Calculated properties

HSE predicts that the (010) facet of Ga1 In3 P1 Sb3 (Cm, monoclinic) (film thickness 4.4 Å) has an ionization potential (IP) of 5.31 eV.
HSE predicts that the (010) facet of Bi2 Ca1 O4 (Fdd2, orthorhombic) (film thickness 11.9 Å) has an ionization potential (IP) of 4.57 eV.
HSE gives a (112̄0) thin film of Ag1 As2 Au1 Ca2 (thickness ≈ 9 Å, Cu substituted for the outermost Ag) an ionization potential (IP) of 4.38 eV.
r²SCAN+D3(BJ)-ATM gives the (100) facet of Cu1 Lu1 O3 (Pnma, orthorhombic) (film thickness 9.1 Å) an ionization potential (IP) of 6.21 eV.
GGA-PBEsol gives the (100) facet of Ag1 Cl6 In1 Rb1 (C2, monoclinic) (film thickness 13.8 Å) an ionization potential (IP) of 6.24 eV.
LDA predicts that the (010) facet of Bi1 Fe1 O6 Pb2 (C2/m, monoclinic) (film thickness 11.3 Å) (remark: not the ground state) has an ionization potential (IP) of 5.34 eV.
MVS predicts that the (100) surface of InAl4As3Sb2 (C2) (4.7 Å film) has an ionization potential (IP) of 5.13 eV.
GGA-PBEsol predicts that the (010) surface of SnTiO3 (P21/m) (5.6 Å film) has an ionization potential (IP) of 5.36 eV.
r²SCAN gives a 2D slab of UO₂F₂ (uranium difluoride dioxide) (R3̄m, rhombohedral) (1-layer-thick film) an ionization potential (IP) of 9.22 eV.
HSE predicts that the (010) facet of Ca3 Cu2 O5 (Immm, orthorhombic) (film thickness 5.7 Å) (remark: doubtful: this k-mesh is coarse for a metal) has an ionization potential (IP) of 4.46 eV.
GGA-PBEsol gives the (100) facet of As1 Cu1 Ga2 Te2 (I4̄m2, tetragonal) (film thickness 4.2 Å) an ionization potential (IP) of 4.17 eV.
HSE gives the (100) surface of Tl2HgGeTe4 (I-42m) (12.5 Å film) an ionization potential (IP) of 5.53 eV.
GGA-PBEsol predicts that the (110) facet of Cr1 H6 K3 (Fm3̄m, cubic) (film thickness 8.9 Å) has an ionization potential (IP) of 3.56 eV.
r²SCAN gives the (100) facet of Cu2 Mg1 Se4 Si1 (I4̄2m, tetragonal) (film thickness 11.3 Å) an ionization potential (IP) of 5.93 eV.
TASK gives the (100) facet of Ir2 Nb1 Sb2 Y1 (Pmn2₁, orthorhombic) (film thickness 8.9 Å) an ionization potential (IP) of 3.61 eV.
GGA-PBEsol gives the (010) facet of Pb1 S1 Sn1 Te1 (P2₁/m, monoclinic) (film thickness 4.3 Å) an ionization potential (IP) of 4.70 eV.
r²SCAN+D3(BJ)-ATM predicts that the (010) facet of La2 Mg1 O6 Pt1 (P2₁/c, monoclinic) (film thickness 5.6 Å) has an ionization potential (IP) of 5.37 eV.
HISS+SOC predicts that the (112̄0) facet of Ba2 O2 Se1 Te1 Zn2 (P3m1, trigonal) (film thickness 10.5 Å) has an ionization potential (IP) of 4.69 eV.
HSE06+D3 gives a sheet of Tl2O2ClBr (Pmm2) (2 layers) (remark: doubtful) an ionization potential (IP) of 8.26 eV.
GGA-PBEsol gives the (010) facet of Cd1 Mg1 S1 Se1 (Cm, monoclinic) (film thickness 10.4 Å) an ionization potential (IP) of 6.09 eV.
HSE03 gives a sheet of MnTeMoO6 (P21212) (2 layers) (remark: not the ground state) an ionization potential (IP) of 7.34 eV.
HISS+SOC predicts that the (010) facet of La2 O1 S2 (Cmc2₁, orthorhombic) (film thickness 15.3 Å) has an ionization potential (IP) of 5.60 eV.
LDA predicts that the (010) surface of InGa3PAs3 (P1) (6.0 Å film) has an ionization potential (IP) of 5.32 eV.
sX-LDA predicts that the (001) surface of HfGeO4 (P21212) (11.0 Å film) has an ionization potential (IP) of 5.48 eV.
revTPSS predicts that the (010) facet of C2 Hf1 Si1 (Pmc2₁, orthorhombic) (film thickness 18.6 Å) has an ionization potential (IP) of 3.57 eV.
TASK predicts that a 2D slab of Pt2 S2 Se4 Zr1 (Cm, monoclinic) (2L) (remark: doubtful) has an ionization potential (IP) of 5.92 eV.
optB88-vdW predicts that the (112̄0) facet of Cs1 La1 S1 Te1 (R3m, rhombohedral) (film thickness 11.2 Å) has an ionization potential (IP) of 3.96 eV.
GGA-PBEsol predicts that the (112̄0) facet of Al1 Ga3 P3 Sb1 (R3m, rhombohedral) (film thickness 4.0 Å) has an ionization potential (IP) of 5.46 eV.
LDA predicts that the (112̄0) facet of K1 Li1 S1 (P6₃/mmc, hexagonal) (film thickness 10.4 Å) has an ionization potential (IP) of 4.52 eV.
r²SCAN gives the (100) surface of BaCaTe4 (P4/nbm) (3.4 Å film) an ionization potential (IP) of 4.69 eV.
N12 gives the (100) facet of Ge1 Rh1 Te1 (Pbca, orthorhombic) (film thickness 9.5 Å) an ionization potential (IP) of 4.47 eV.
HLE16 predicts that the (010) facet of Cl2 Cs1 (C2/m, monoclinic) (film thickness 9.4 Å) has an ionization potential (IP) of 7.38 eV.